Computed values

Q: What does r2SCAN+rVV10 give for ethyl mercaptan (C2H5SH) on a bare (110)-oriented GaP substrate (molecularly adsorbed at 0.80 per nm²)?
A: The shortest S(adsorbate)-Ga(surface) bond length is 2.48 Å and the largest change in S-H bond length on adsorption is 0.032 Å.

Task: estimate the DFT (r2SCAN) result for interstitial N near the interface of SiO2 on Si3N4 (1.1 Å into the amorphous SiO2 from interface 2, bonded to 1 N + 1 Si at charge +1, bonded to 3 Si at charge -3) (remark: one site in one model; a metastable level in HSE06; includes a wider rearrangement of the stack; the defect moves or rebonds away from this site; not converged with the cell's size; the same calculation in HSE06 missed its lab check).
Answer: (-1/-2) charge transition level above the a-Si3N4 VBM 2.44 eV